Relaxed structures from a DFT study of these cases:
- interstitial O in Ti5Si3 (P63/mcm)
- interstitial O next to a vacancy of Ti in Ti5Si3 (P63/mcm)
- off-center O on Si's site in Ti5Si3 (P63/mcm)
- O at a vacancy of Si near Si on Ti's site in Ti5Si3 (P63/mcm)

They can include metastable forms and reference structures, such as a clean host or a free molecule. Learned potentials proposed many of the starting structures, and made any amorphous part.

A periodic cell (OSi72Ti120), relaxed in r2SCAN:
193
Lattice="14.8872 0 0 -7.4436 12.8927 0 0 0 15.3462" pbc="T T T"
O 0 0 0
Ti 3.702 2.138 0
Ti 11.185 2.138 0
Ti 0 4.275 0
Ti 7.444 4.298 0
Ti 0 8.595 0
Ti 7.444 8.617 0
Ti -3.741 10.755 0
Ti 3.741 10.755 0
Ti 13.088 0 1.243
Ti 0.9 1.559 1.243
Ti -6.544 11.334 1.243
Si 2.96 0 1.315
Ti 5.597 0 1.276
Si 10.377 0 1.28
Ti 8.378 1.61 1.281
Si 5.984 2.527 1.268
Si -1.48 2.564 1.315
Si 2.255 3.906 1.28
Si 9.707 3.919 1.268
Ti -2.798 4.847 1.276
Ti 4.649 4.832 1.281
Si -0.804 6.446 1.268
Ti 1.86 6.442 1.281
Si 6.64 6.447 1.268
Ti 9.304 6.451 1.281
Ti 4.645 8.046 1.276
Ti -2.795 8.061 1.281
Si -5.189 8.987 1.28
Si 2.263 8.974 1.268
Si 5.963 10.329 1.315
Si -1.459 10.366 1.268
Ti 0.935 11.283 1.281
Ti 11.151 2.15 2.56
Ti 3.729 2.16 2.56
Ti 0.006 4.31 2.56
Ti 7.444 4.298 2.557
Ti 0 8.595 2.557
Ti 7.45 8.583 2.56
Ti -3.714 10.732 2.56
Ti 3.708 10.743 2.56
Ti 1.858 0 3.834
Si 4.521 0 3.825
Ti 9.305 0 3.837
Si 11.971 0 3.817
Ti -0.929 1.609 3.834
Ti 6.51 1.612 3.834
Si 1.458 2.525 3.817
Si 8.899 2.525 3.842
Si -2.261 3.915 3.825
Si 5.181 3.924 3.842
Ti 2.791 4.834 3.837
Ti 10.236 4.832 3.834
Ti -1.859 6.444 3.834
Si 0.807 6.449 3.842
Ti 5.585 6.449 3.834
Si 8.251 6.444 3.842
Ti -4.652 8.058 3.837
Ti 2.793 8.061 3.834
Si -2.262 8.969 3.842
Si 5.183 8.977 3.825
Si -5.986 10.367 3.817
Si 1.455 10.368 3.842
Ti -0.934 11.281 3.834
Ti 6.515 11.284 3.834
Ti 3.718 2.148 5.114
Ti 11.168 2.146 5.114
Ti 0.001 4.294 5.114
Ti 7.444 4.298 5.116
Ti 0 8.595 5.116
Ti 7.445 8.599 5.114
Ti -3.725 10.745 5.114
Ti 3.724 10.747 5.114
Si 2.914 0 6.393
Ti 5.58 0 6.392
Si 10.359 0 6.395
Ti 13.023 0 6.391
Ti 0.932 1.614 6.391
Ti 8.373 1.612 6.396
Si -1.457 2.524 6.393
Si 5.983 2.526 6.393
Si 2.264 3.921 6.395
Si 9.708 3.919 6.393
Ti -2.79 4.832 6.392
Ti 4.653 4.835 6.396
Si -0.804 6.445 6.393
Ti 1.861 6.447 6.396
Si 6.64 6.448 6.393
Ti 9.304 6.445 6.396
Ti -2.79 8.058 6.396
Ti 4.654 8.061 6.392
Si -5.18 8.972 6.395
Si 2.264 8.974 6.393
Si -1.46 10.366 6.393
Si 5.987 10.369 6.393
Ti -6.512 11.279 6.391
Ti 0.93 11.28 6.396
Ti 3.72 2.148 7.673
Ti 11.167 2.148 7.673
Ti 0 4.296 7.673
Ti 7.444 4.298 7.673
Ti 0 8.595 7.673
Ti 7.444 8.597 7.673
Ti -3.723 10.745 7.673
Ti 3.723 10.745 7.673
Ti 1.864 0 8.955
Si 4.528 0 8.951
Ti 9.307 0 8.954
Si 11.973 0 8.953
Ti -0.932 1.614 8.955
Ti 6.514 1.612 8.95
Si 1.457 2.524 8.953
Si 8.904 2.526 8.954
Si -2.264 3.921 8.951
Si 5.179 3.919 8.954
Ti 2.79 4.832 8.954
Ti 10.234 4.835 8.95
Ti -1.861 6.447 8.95
Si 0.804 6.445 8.954
Ti 5.583 6.445 8.95
Si 8.248 6.448 8.954
Ti -4.654 8.061 8.954
Ti 2.79 8.058 8.95
Si -2.264 8.974 8.954
Si 5.18 8.972 8.951
Si -5.987 10.369 8.953
Si 1.46 10.366 8.954
Ti -0.93 11.28 8.95
Ti 6.512 11.279 8.955
Ti 3.719 2.146 10.232
Ti 11.169 2.148 10.232
Ti -0.001 4.294 10.232
Ti 7.444 4.298 10.231
Ti 0 8.595 10.231
Ti 7.443 8.599 10.232
Ti -3.724 10.747 10.232
Ti 3.725 10.745 10.232
Si 2.916 0 11.53
Ti 5.582 0 11.509
Si 10.366 0 11.521
Ti 13.029 0 11.512
Ti 0.929 1.609 11.512
Ti 8.378 1.612 11.513
Si -1.458 2.525 11.53
Si 5.989 2.525 11.504
Si 2.261 3.915 11.521
Si 9.706 3.924 11.504
Ti -2.791 4.834 11.509
Ti 4.651 4.832 11.513
Si -0.807 6.449 11.504
Ti 1.859 6.444 11.513
Si 6.636 6.444 11.504
Ti 9.303 6.449 11.513
Ti -2.793 8.061 11.513
Ti 4.652 8.058 11.509
Si -5.183 8.977 11.521
Si 2.262 8.969 11.504
Si -1.455 10.368 11.504
Si 5.986 10.367 11.53
Ti -6.515 11.284 11.512
Ti 0.934 11.281 11.513
Ti 3.736 2.15 12.786
Ti 11.158 2.16 12.786
Ti -0.006 4.31 12.786
Ti 7.444 4.298 12.79
Ti 0 8.595 12.79
Ti 7.437 8.583 12.786
Ti -3.708 10.743 12.786
Ti 3.714 10.732 12.786
Si 11.927 0 14.031
Si 1.48 2.564 14.031
Si -5.963 10.329 14.031
Ti 1.8 0 14.103
Si 4.51 0 14.066
Ti 9.29 0 14.07
Ti -0.9 1.559 14.103
Ti 6.509 1.61 14.065
Si 8.903 2.527 14.078
Si -2.255 3.906 14.066
Si 5.181 3.919 14.078
Ti 2.798 4.847 14.07
Ti 10.238 4.832 14.065
Ti -1.86 6.442 14.065
Si 0.804 6.446 14.078
Si 8.247 6.447 14.078
Ti 5.584 6.451 14.065
Ti -4.645 8.046 14.07
Ti 2.795 8.061 14.065
Si -2.263 8.974 14.078
Si 5.189 8.987 14.066
Si 1.459 10.366 14.078
Ti -0.935 11.283 14.065
Ti 6.544 11.334 14.103

A periodic cell (OSi72Ti119), relaxed in r2SCAN:
192
Lattice="14.8872 0 0 -7.4436 12.8927 0 0 0 15.3462" pbc="T T T"
Ti 11.177 2.148 0.003
Ti -0.011 8.608 0.002
Ti 3.706 10.726 0.006
Ti -0.048 4.298 0.151
Si 2.284 3.824 1.144
Ti 5.589 0.003 1.269
Ti 13.024 0.004 1.28
Ti 0.926 1.59 1.302
Ti 8.374 1.609 1.277
Si -1.46 2.539 1.345
Si 5.989 2.531 1.291
Si 9.704 3.914 1.276
Ti 4.63 4.838 1.286
Ti 12.071 4.841 1.27
Si 6.631 6.44 1.269
Ti 9.308 6.445 1.282
Si -0.87 6.477 1.274
Ti -2.814 8.087 1.273
Ti 4.649 8.051 1.284
Si 2.252 8.932 1.3
Si 9.693 8.978 1.272
Si -1.465 10.379 1.284
Si 5.981 10.365 1.278
Ti 0.932 11.274 1.271
Ti 8.37 11.284 1.28
Si -4.525 12.891 1.284
Si 2.917 12.889 1.281
Ti 1.756 6.369 1.422
Ti 3.706 2.165 2.548
Ti 11.168 2.15 2.56
Ti 7.45 4.303 2.555
Ti -0.031 8.595 2.562
Ti 7.439 8.585 2.557
Ti -3.734 10.748 2.554
Ti 3.719 10.736 2.559
O 0.939 5.128 3.153
Si 4.53 0.005 3.825
Ti 9.305 0.003 3.837
Si 11.967 -0.001 3.835
Ti 6.518 1.611 3.846
Ti 13.965 1.585 3.843
Si 1.477 2.398 3.832
Si 8.903 2.526 3.831
Si -2.246 3.918 3.804
Si 5.193 3.914 3.821
Ti 10.242 4.825 3.836
Ti 5.592 6.443 3.838
Si 8.258 6.443 3.842
Ti -1.977 6.494 3.841
Ti -4.656 8.062 3.831
Si -2.282 9.003 3.827
Si 5.195 8.977 3.843
Si 1.45 10.378 3.837
Si 8.895 10.353 3.839
Ti -0.931 11.294 3.845
Ti 6.515 11.287 3.834
Ti -5.563 12.844 3.848
Ti 2.822 4.841 3.86
Si 0.821 6.649 3.937
Ti 2.822 8.102 3.863
Ti 0.085 4.32 4.852
Ti 3.732 2.151 5.115
Ti 11.165 2.154 5.114
Ti 7.444 4.295 5.115
Ti 7.446 8.591 5.122
Ti -0.042 8.663 5.146
Ti 3.719 10.743 5.116
Ti -3.724 10.751 5.119
Si -1.436 2.556 6.339
Si 2.251 3.931 6.343
Si -0.783 6.425 6.316
Si 2.916 -0.001 6.407
Ti 5.58 0.008 6.398
Si 10.365 0.004 6.394
Ti 13.034 0.017 6.392
Ti 0.938 1.616 6.388
Ti 8.377 1.614 6.395
Si 5.989 2.527 6.402
Si 9.711 3.923 6.397
Ti -2.786 4.837 6.381
Ti 4.655 4.83 6.392
Si 6.639 6.446 6.397
Ti 9.311 6.447 6.392
Ti 1.877 6.458 6.405
Ti -2.783 8.047 6.386
Ti 4.652 8.062 6.398
Si -5.176 8.973 6.395
Si 2.259 8.99 6.417
Si -1.472 10.384 6.422
Si 5.986 10.373 6.392
Ti -6.511 11.278 6.396
Ti 0.924 11.291 6.397
Ti 0.003 4.308 7.623
Ti 3.711 2.159 7.668
Ti 11.183 2.155 7.665
Ti 7.449 4.298 7.673
Ti -0.01 8.579 7.676
Ti 7.444 8.597 7.677
Ti -3.729 10.748 7.681
Ti 3.726 10.754 7.679
Ti -0.931 1.622 8.939
Si 1.45 2.536 8.944
Si 8.912 2.527 8.95
Si -2.251 3.93 8.937
Si 5.182 3.92 8.946
Ti 2.791 4.831 8.934
Ti -1.853 6.446 8.933
Si 1.457 10.365 8.945
Ti 1.854 0.004 8.958
Si 4.523 0.006 8.951
Ti 9.312 0.001 8.952
Si 11.976 0.005 8.955
Ti 6.516 1.614 8.951
Ti 10.243 4.838 8.951
Si 0.806 6.435 8.957
Ti 5.584 6.448 8.951
Si 8.25 6.446 8.952
Ti -4.654 8.06 8.954
Ti 2.789 8.057 8.957
Si -2.265 8.973 8.95
Si 5.178 8.974 8.956
Si -5.988 10.368 8.958
Ti -0.933 11.284 8.96
Ti 6.513 11.281 8.953
Ti 3.715 2.154 10.227
Ti 11.179 2.156 10.228
Ti -0.002 4.295 10.228
Ti 7.447 4.296 10.229
Ti 0.002 8.591 10.231
Ti 7.442 8.594 10.231
Ti -3.722 10.745 10.232
Ti 3.718 10.744 10.235
Si 2.916 0.002 11.511
Si 10.366 0.004 11.509
Ti 13.032 0.003 11.512
Ti 0.936 1.621 11.523
Ti 8.377 1.614 11.509
Si -1.447 2.534 11.523
Si 5.984 2.525 11.508
Si 2.258 3.929 11.5
Si 9.712 3.92 11.507
Ti -2.786 4.829 11.507
Ti 4.652 4.835 11.498
Si -0.805 6.435 11.503
Ti 1.853 6.446 11.526
Si 6.639 6.444 11.508
Ti 9.304 6.446 11.51
Ti -2.793 8.054 11.504
Ti 4.652 8.055 11.512
Si 2.262 8.97 11.524
Si 9.704 8.972 11.508
Si -1.457 10.359 11.513
Si 5.983 10.367 11.509
Ti 0.933 11.281 11.508
Ti 8.372 11.282 11.511
Ti -1.86 12.889 11.502
Ti 3.71 2.155 12.779
Ti 11.174 2.15 12.792
Ti 0.012 4.302 12.818
Ti 7.449 4.294 12.786
Ti -0.002 8.572 12.795
Ti 7.44 8.594 12.788
Ti -3.727 10.741 12.784
Ti 3.723 10.743 12.793
Ti 2.801 4.842 14.039
Si -2.912 12.884 14.039
Ti 1.858 0.009 14.066
Ti -0.929 1.62 14.086
Ti 6.52 1.605 14.062
Si 8.908 2.523 14.069
Si 1.462 2.55 14.143
Si -2.256 3.929 14.072
Si 5.185 3.919 14.054
Ti 10.237 4.834 14.065
Si 0.792 6.428 14.141
Ti 5.589 6.443 14.062
Si 8.249 6.444 14.068
Ti -1.872 6.451 14.061
Ti 2.784 8.039 14.085
Ti 10.229 8.061 14.067
Si -2.271 8.975 14.057
Si 5.173 8.964 14.07
Si 1.456 10.359 14.052
Si 8.898 10.37 14.067
Ti -0.929 11.278 14.065
Ti 6.509 11.276 14.069
Ti 1.863 12.887 14.067
Si 4.529 12.889 14.073
Ti 3.769 2.113 15.322
Ti 7.443 4.292 15.342
Ti 7.438 8.594 15.343
Ti -3.724 10.752 15.34

A periodic cell (OSi72Ti119), relaxed in r2SCAN:
192
Lattice="14.8872 0 0 -7.4436 12.8927 0 0 0 15.3462" pbc="T T T"
Ti 11.167 2.148 0.004
Ti 0.002 4.287 0.005
Ti 7.44 4.3 0.004
Ti -0.004 8.592 0.004
Ti 7.445 8.606 0.005
Ti 3.724 10.745 0.004
Si 2.937 0 1.144
Ti 0.92 1.587 1.243
Ti -6.523 11.306 1.243
Ti 5.591 0 1.295
Si 10.368 0 1.302
Ti 13.029 0 1.278
Ti 8.38 1.616 1.283
Si 5.989 2.525 1.287
Si 13.428 2.521 1.299
Si 2.266 3.904 1.284
Si 9.707 3.93 1.276
Ti -2.788 4.83 1.279
Ti 4.652 4.837 1.277
Si -0.804 6.439 1.283
Ti 1.862 6.434 1.287
Si 6.64 6.454 1.283
Ti 9.305 6.459 1.287
Ti -2.791 8.056 1.277
Ti 4.656 8.062 1.279
Si -5.177 8.989 1.284
Si 2.263 8.963 1.276
Si -1.454 10.367 1.287
Si 5.984 10.372 1.299
Ti 0.936 11.277 1.283
Ti 3.72 2.083 2.538
Ti -3.723 10.809 2.538
Ti 11.159 2.166 2.557
Ti 0.01 4.279 2.561
Ti 7.446 4.305 2.561
Ti 0.002 8.588 2.561
Ti 7.454 8.614 2.561
Ti 3.715 10.727 2.557
Si 4.613 0 3.838
Ti 9.275 0 3.845
Si 11.899 0 3.792
Ti 6.539 1.62 3.835
Si 1.496 2.487 3.807
Si -2.246 3.896 3.84
Si 5.168 3.896 3.838
Ti 2.786 4.823 3.839
Ti 10.244 4.845 3.835
Ti -1.87 6.448 3.835
Si 0.8 6.434 3.845
Ti 5.574 6.445 3.835
Si 8.244 6.459 3.845
Ti 2.801 8.048 3.835
Ti -4.658 8.069 3.839
Si -2.275 8.997 3.838
Si 5.197 8.997 3.84
Si -5.947 10.406 3.807
Ti -0.905 11.273 3.835
Ti 13.984 1.521 3.894
Si 8.913 2.538 3.85
Si 1.47 10.355 3.85
Ti 6.54 11.372 3.894
Ti 3.705 2.083 5.13
Ti 11.181 2.134 5.121
Ti 0.015 4.248 5.111
Ti 7.441 4.305 5.112
Ti -0.003 8.588 5.112
Ti 7.459 8.645 5.111
Ti -3.738 10.81 5.13
Ti 3.738 10.758 5.121
O 14.739 0 5.239
Ti 0.87 1.505 6.343
Ti -6.573 11.387 6.343
Ti 5.595 0 6.373
Si 10.358 0 6.401
Ti 13.04 0 6.397
Ti 8.375 1.618 6.4
Si 5.985 2.527 6.378
Si 13.395 2.572 6.435
Si 2.256 3.889 6.398
Si 9.705 3.926 6.379
Ti -2.801 4.85 6.393
Ti 4.648 4.833 6.395
Si -0.801 6.439 6.376
Ti 1.862 6.43 6.391
Si 6.642 6.454 6.376
Ti 9.305 6.462 6.391
Ti 4.643 8.043 6.393
Ti -2.796 8.06 6.395
Si -5.187 9.003 6.398
Si 2.261 8.967 6.379
Si 5.951 10.321 6.435
Si -1.459 10.366 6.378
Ti 0.931 11.275 6.4
Si 2.958 0 6.542
Ti 3.741 2.179 7.686
Ti 11.141 2.15 7.682
Ti 0.007 4.304 7.672
Ti 7.44 4.3 7.669
Ti -0.003 8.593 7.669
Ti 7.451 8.589 7.672
Ti -3.702 10.714 7.686
Ti 3.698 10.742 7.682
Si 4.508 0 8.919
Si 11.959 0 8.949
Si 1.456 2.522 8.923
Si 12.626 3.913 8.941
Ti 10.235 4.832 8.949
Ti -1.857 6.44 8.945
Ti 5.587 6.452 8.945
Ti 2.791 8.06 8.949
Si 5.182 8.98 8.941
Si -5.988 10.371 8.923
Ti 1.856 0 9.001
Ti 9.295 0 8.957
Ti 6.506 1.61 8.954
Ti 13.953 1.604 8.953
Si 8.893 2.527 8.962
Si 5.185 3.929 8.965
Ti 2.794 4.835 8.951
Si 0.808 6.445 8.953
Si 8.252 6.448 8.953
Ti -4.65 8.058 8.951
Si -2.258 8.963 8.965
Si 1.45 10.366 8.962
Ti -0.937 11.283 8.954
Ti 6.509 11.288 8.953
Ti 3.719 2.148 10.23
Ti 11.164 2.149 10.234
Ti 0.003 4.292 10.228
Ti 7.446 4.303 10.23
Ti 0.003 8.589 10.23
Ti 7.447 8.601 10.228
Ti -3.724 10.745 10.23
Ti 3.72 10.744 10.234
Si 2.916 0 11.502
Ti 5.587 0 11.507
Si 10.359 0 11.513
Ti 13.024 0 11.511
Ti 0.933 1.615 11.504
Ti 8.374 1.614 11.515
Si -1.458 2.525 11.509
Si 5.986 2.529 11.507
Si 2.265 3.922 11.509
Si 9.708 3.921 11.51
Ti -2.79 4.832 11.509
Ti 4.655 4.84 11.509
Si -0.803 6.442 11.507
Ti 1.861 6.447 11.511
Ti 9.305 6.446 11.511
Si 6.641 6.451 11.507
Ti -2.789 8.053 11.509
Ti 4.654 8.061 11.509
Si -5.178 8.97 11.509
Si 2.264 8.972 11.51
Si -1.458 10.363 11.507
Si 5.986 10.368 11.509
Ti -6.511 11.278 11.504
Ti 0.93 11.279 11.515
Ti 3.725 2.145 12.78
Ti 11.166 2.149 12.791
Ti 0.001 4.297 12.788
Ti 7.448 4.302 12.79
Ti 0.004 8.591 12.79
Ti 7.445 8.596 12.788
Ti -3.718 10.747 12.78
Ti 3.722 10.744 12.791
Ti 1.86 0 14.008
Si 4.513 0 14.095
Ti 9.306 0 14.075
Si 11.972 0 14.07
Ti -0.93 1.611 14.067
Ti 6.512 1.61 14.062
Si 1.461 2.525 14.061
Si 8.902 2.527 14.072
Si -2.262 3.918 14.07
Si 5.185 3.927 14.054
Ti 2.795 4.836 14.066
Ti 10.235 4.836 14.067
Ti -1.857 6.443 14.07
Si 0.806 6.442 14.073
Ti 5.587 6.45 14.07
Si 8.25 6.451 14.073
Ti -4.648 8.056 14.066
Ti 2.792 8.057 14.067
Si -2.258 8.966 14.054
Si 5.182 8.974 14.07
Si -5.983 10.367 14.061
Si 1.458 10.365 14.072
Ti -0.932 11.283 14.062
Ti 6.513 11.281 14.067
Ti 3.735 2.176 15.331
Ti -3.708 10.717 15.331

A periodic cell (OSi71Ti120), relaxed in r2SCAN:
192
Lattice="14.8872 0 0 -7.4436 12.8927 0 0 0 15.3462" pbc="T T T"
Ti 3.728 2.139 0.001
Ti 11.16 2.147 0.003
Ti -0.006 4.301 0
Ti 7.429 4.288 0.009
Ti -0.015 8.605 0.009
Ti 7.438 8.592 0
Ti 3.717 10.745 0.003
Ti -3.716 10.754 0.001
Ti 5.551 0 1.132
Si 2.891 0 1.317
Si 10.357 0 1.288
Ti 13.031 0 1.284
Ti 0.909 1.615 1.274
Ti 8.37 1.603 1.293
Si 5.976 2.504 1.34
Si 13.419 2.533 1.278
Si 2.261 3.92 1.266
Si 9.701 3.918 1.276
Ti 4.655 4.822 1.28
Ti 12.09 4.84 1.278
Ti 1.858 6.447 1.278
Si 6.635 6.442 1.286
Ti 9.302 6.446 1.278
Si -0.808 6.45 1.286
Ti -2.789 8.071 1.28
Ti 4.646 8.053 1.278
Si 2.257 8.975 1.276
Si 9.705 8.973 1.266
Si -1.467 10.388 1.34
Si 5.975 10.36 1.278
Ti 0.926 11.29 1.293
Ti 8.352 11.278 1.274
Ti 3.675 2.126 2.537
Ti -3.769 10.766 2.537
Ti 11.16 2.153 2.561
Ti 0.004 4.294 2.557
Ti 7.444 4.294 2.564
Ti 0 8.599 2.564
Ti 7.447 8.599 2.557
Ti 3.716 10.739 2.561
Ti 1.719 0 3.819
Ti 9.321 0 3.847
Si 11.972 0 3.835
Ti -0.933 1.623 3.839
Si -2.269 3.936 3.832
Si 5.182 3.861 3.835
Ti 2.799 4.825 3.818
Ti 10.227 4.832 3.835
Si 0.806 6.442 3.832
Ti 5.575 6.42 3.843
Ti -1.868 6.473 3.843
Si 8.249 6.45 3.832
Ti -4.644 8.068 3.818
Ti 2.784 8.06 3.835
Si -2.262 9.032 3.835
Si 5.175 8.956 3.832
Ti 6.51 11.27 3.839
Ti 6.501 1.562 3.897
Si 1.466 2.528 3.865
Si 8.896 2.525 3.853
Si -5.977 10.365 3.865
Si 1.452 10.368 3.853
Ti -0.942 11.331 3.897
O 5.424 0 4.405
Ti 3.759 2.017 5.082
Ti 11.167 2.152 5.118
Ti -0.008 4.302 5.113
Ti 7.446 4.307 5.118
Ti 0.002 8.585 5.118
Ti 7.436 8.591 5.113
Ti 3.723 10.741 5.118
Ti -3.685 10.875 5.082
Si 2.277 3.891 6.341
Si -5.167 9.002 6.341
Si 2.873 0 6.435
Ti 5.644 0 6.398
Si 10.366 0 6.4
Ti 13.036 0 6.389
Ti 0.916 1.615 6.4
Ti 8.391 1.62 6.419
Si 6.001 2.541 6.41
Si 13.424 2.53 6.402
Si 9.711 3.93 6.392
Ti -2.789 4.839 6.393
Ti 4.655 4.833 6.386
Si -0.801 6.445 6.4
Ti 1.87 6.432 6.386
Si 6.643 6.447 6.4
Ti 9.314 6.461 6.386
Ti -2.788 8.06 6.386
Ti 4.655 8.054 6.393
Si 2.267 8.963 6.392
Si -1.443 10.352 6.41
Si 5.981 10.363 6.402
Ti 0.948 11.273 6.419
Ti 8.359 11.278 6.4
Ti 3.733 2.142 7.644
Ti -3.71 10.751 7.644
Ti 11.163 2.153 7.677
Ti 0.014 4.293 7.667
Ti 7.451 4.299 7.674
Ti 0.008 8.593 7.674
Ti 7.458 8.6 7.667
Ti 3.72 10.74 7.677
Si 4.533 0 8.944
Si 11.973 0 8.949
Si -2.258 3.922 8.947
Si 5.182 3.915 8.943
Ti 2.794 4.826 8.932
Si 0.81 6.443 8.946
Si 8.253 6.45 8.946
Ti -4.65 8.066 8.932
Si -2.262 8.977 8.943
Si 5.185 8.971 8.947
Ti 1.87 0 8.957
Ti 9.306 0 8.96
Ti -0.927 1.613 8.953
Ti 6.523 1.614 8.972
Si 1.465 2.522 8.951
Si 8.908 2.53 8.969
Ti 10.239 4.838 8.953
Ti -1.857 6.45 8.95
Ti 5.586 6.443 8.95
Ti 2.796 8.054 8.953
Si -5.979 10.371 8.951
Si 1.465 10.363 8.969
Ti -0.921 11.279 8.972
Ti 6.516 11.28 8.953
Ti 3.726 2.146 10.224
Ti 11.172 2.148 10.235
Ti 0.002 4.296 10.227
Ti 7.442 4.302 10.232
Ti -0.002 8.591 10.232
Ti 7.446 8.596 10.227
Ti -3.717 10.747 10.224
Ti 3.728 10.745 10.235
Si 2.92 0 11.514
Ti 5.585 0 11.496
Si 10.36 0 11.517
Ti 13.025 0 11.512
Ti 0.932 1.611 11.511
Ti 8.373 1.613 11.517
Si -1.456 2.526 11.513
Si 5.983 2.528 11.514
Si 2.264 3.921 11.498
Si 9.706 3.92 11.506
Ti -2.791 4.832 11.51
Ti 4.653 4.834 11.505
Si -0.806 6.445 11.511
Ti 1.859 6.446 11.508
Si 6.638 6.448 11.511
Ti 9.303 6.446 11.508
Ti -2.791 8.058 11.505
Ti 4.653 8.06 11.51
Si -5.18 8.971 11.498
Si 2.263 8.972 11.506
Si -1.461 10.365 11.514
Si 5.987 10.367 11.513
Ti -6.511 11.281 11.511
Ti 0.929 11.279 11.517
Ti 3.713 2.159 12.786
Ti 11.163 2.151 12.792
Ti 0.002 4.298 12.788
Ti 7.444 4.298 12.791
Ti 0 8.595 12.791
Ti 7.445 8.595 12.788
Ti -3.731 10.733 12.786
Ti 3.719 10.742 12.792
Si 4.522 0 14.01
Ti 1.867 0 14.077
Ti 9.299 0 14.076
Si 11.967 0 14.07
Ti 6.506 1.61 14.079
Ti 13.953 1.612 14.07
Si 1.455 2.525 14.072
Si 8.897 2.525 14.077
Si 5.175 3.923 14.062
Si 12.622 3.92 14.069
Ti 2.785 4.834 14.063
Ti 10.231 4.832 14.068
Ti -1.863 6.445 14.069
Ti 5.58 6.448 14.069
Si 8.245 6.442 14.071
Si 0.801 6.45 14.071
Ti 2.788 8.061 14.068
Ti 10.229 8.059 14.063
Si -2.269 8.97 14.062
Si 5.178 8.973 14.069
Si 1.453 10.368 14.077
Si 8.899 10.368 14.072
Ti -0.938 11.282 14.079
Ti 6.51 11.281 14.07
